Mn2Co3Al [Cmmm] | r2SCAN | rms electron velocity at the Fermi level 3.67 10⁵ m/s | plasma frequency along the a axis 3.80 eV | b-axis plasma frequency 2.37 eV | ωp,c 3.62 eV
CrCuAl [P4/nmm] | r2SCAN | rms electron velocity at the Fermi level 2.03 10⁵ m/s | plasma frequency along the a axis 2.05 eV | b-axis plasma frequency 2.05 eV | ωp,c 2.13 eV
Co2CrAl [Fm-3m] | r2SCAN | rms electron velocity at the Fermi level 2.63 10⁵ m/s | plasma frequency along the a axis 2.87 eV | b-axis plasma frequency 2.87 eV | ωp,c 2.87 eV
LaIr3Ge2 [P6/mmm] | r2SCAN | rms electron velocity at the Fermi level 7.97 10⁵ m/s | plasma frequency along the a axis 2.92 eV | b-axis plasma frequency 2.92 eV | ωp,c 7.47 eV